Ba₂Nb₅O₅N₄ [No. 123] by r2SCAN -> density 6.67 g/cm³, atomisation energy per atom 6.35 eV/atom, density of states at the Fermi level 0.254 per eV per atom
ZnBrCl [No. 33] by r2SCAN -> density 3.54 g/cm³, energy above the lowest-energy combination of other phases 8 meV atom⁻¹, atomisation energy per atom 2.57 eV/atom
titanium molybdenum ruthenium arsenide (TiMoRu₂As₂) [No. 160] by r2SCAN -> density 8.21 g/cm³, atomisation energy per atom 5.28 eV/atom
hafnium cobalt germanide (HfCoGe) [No. 62] by r2SCAN -> density 11.35 g/cm³, energy above the lowest-energy combination of other phases -75 meV atom⁻¹, atomisation energy per atom 5.62 eV/atom, density of states at the Fermi level 0.41 per eV per atom